Simulation summary

Crystal; Symmetry; System; Theory; Remark; ω_max(Γ) [cm⁻¹]
rhombohedral Na₂PbGeCl₆; R3; -; MACE-MPA-0 (machine-learned potential); without LO-TO splitting; 250
tetragonal Y₂BiO₂; I4/mmm; (100) plane strained biaxially by -1.2%; r2SCAN meta-GGA; without LO-TO splitting; 541
tetragonal Y₃PtZn₂; P4/mmm; -; MACE-MPA-0 (machine-learned potential); without LO-TO splitting; 142
trigonal Ga₃PSb₂; P3m1; shear strain of +4.5% between the [0001] and [11-20] directions; PET-OMat-S (machine-learned potential); without LO-TO splitting; 325